r2SCAN+rVV10 gives a vacuum-separated ZrO2 (111) slab containing 4 cation planes and constructed from the non-centrosymmetric orthorhombic structure (space group Pca2_1) (polarization along the c axis, (1×2) surface cell, 1 O²⁻ added to the positive side and 1 removed from the negative side per 92 Å²) (remark: not checked against measurements) a surface energy (mean of both faces) of 1.52 J/m2, an energy relative to the bulk monoclinic (P21/c) phase of 576.2 meV per cation, an energy of the crystal that it was cut from relative to the bulk monoclinic (P21/c) phase of 34.8 meV per cation, an energy change from the bare film (per pair of charges put on the faces, negative if favorable) of -0.455 eV, a vacuum level at the polarization's positive face minus that at its negative face of 0.23 eV and a change in ionisation energy from the bare film (from the bulk band edge, mean of both faces) of -0.18 eV.
HSE06 on r2SCAN+rVV10 geometries predicts that a vacuum-separated HfO2 (110) slab containing 8 cation planes and constructed from the non-centrosymmetric orthorhombic structure (space group Pca2_1) (polar axis ∥ c, surface O-to-F exchange (2 F per O) at a coverage of 1 exchanged O per 36 Å² on each face) (remark: not checked against measurements) has a surface energy (mean of both faces, relative to the crystal and free HF and H2O at 0 K) of 0.30 J/m2, an energy relative to the bulk monoclinic (P21/c) phase and free HF and H2O at 0 K of 158.0 meV per cation, an energy of the crystal that it was cut from relative to the bulk monoclinic (P21/c) phase of 72.4 meV per cation, an energy change from the bare film (per O replaced by 2 F, taking up HF and giving off H2O, negative if favorable) of -3.107 eV, a magnitude of the difference between its faces' vacuum levels of 0.00 eV and a change in ionisation energy from the bare film (from the bulk band edge, mean of both faces) of 2.28 eV.
r2SCAN+rVV10 predicts that a free-standing (110) film of 8 cation layers cut from monoclinic (P21/c) Hf0.5Zr0.5O2 (Hf and Zr in alternate planes, at -1.5% biaxial strain, bare) (remark: not checked against measurements) has a surface energy (mean of both faces, relative to the equally strained crystal) of 1.89 J/m2, an energy relative to the bulk monoclinic (P21/c) phase without strain of 562.0 meV per cation, an energy of the equally strained crystal that it was cut from relative to the bulk monoclinic (P21/c) phase without strain of 16.9 meV per cation and a magnitude of the difference between its faces' vacuum levels of 0.05 eV.